Crystal	Space group	lab value	Theory	Remark	Result
phosphosiderite (FePO4·2H2O)	-	-	HSE06	-	calculated smallest direct band-gap energy Eg,dir 4.07 eV
monoclinic EuSnS2	P2_1/c	-	HSE06	-	calculated smallest direct band-gap energy Eg,dir 1.55 eV
Cs2Cu2F7	C2/m	-	HSE06	-	calculated smallest direct band-gap energy Eg,dir 1.13 eV
trigonal CsK2Sb2Br9	P-3m1	-	HSE06	-	calculated smallest direct band-gap energy Eg,dir 2.29 eV; calculated band gap including spin-orbit coupling 2.11 eV; calculated spin-orbit-corrected direct band-gap energy 2.18 eV
Sr2CrSbO6	P21/c	-	HSE06	-	calculated smallest direct band-gap energy Eg,dir 3.44 eV; calculated band gap including spin-orbit coupling 3.42 eV
tetragonal LaCuOSe	P4/nmm	band gap 2.8 eV (direct), band gap 2.82 eV (tetragonal, direct)	HSE06	-	calculated smallest direct band-gap energy Eg,dir 2.72 eV; calculated band gap including spin-orbit coupling 2.67 eV
monoclinic RbThSe2Cl	P2_1/m	-	HSE06	-	calculated smallest direct band-gap energy Eg,dir 3.26 eV; calculated band gap including spin-orbit coupling 3.17 eV; calculated spin-orbit-corrected direct band-gap energy 3.17 eV
rhombohedral Ca3IrO6	R-3	-	HSE06	-	calculated smallest direct band-gap energy Eg,dir 2.25 eV
orthorhombic BaSrPH	Amm2	-	HSE06	-	calculated smallest direct band-gap energy Eg,dir 1.83 eV; calculated band gap including spin-orbit coupling 1.83 eV
trigonal PrSiBO5	P3_1	-	HSE06	4f levels left out	calculated smallest direct band-gap energy Eg,dir 7.23 eV
monoclinic C6H12O4·H2O	C2	-	HSE06	-	calculated smallest direct band-gap energy Eg,dir 7.77 eV; calculated band gap including spin-orbit coupling 7.42 eV
KLiTe	P4/nmm	-	HSE06	-	calculated smallest direct band-gap energy Eg,dir 3.37 eV; calculated band gap including spin-orbit coupling 3.10 eV; calculated spin-orbit-corrected direct band-gap energy 3.10 eV